Calculated properties

We ran HSE06@PBE on Mg6S2Se3Te in P3m1 and found that its calculated electronic band gap is 2.1 eV.

We ran PBE on InGa2AlO6 in R3 and found that its calculated electronic band gap is 2.6 eV.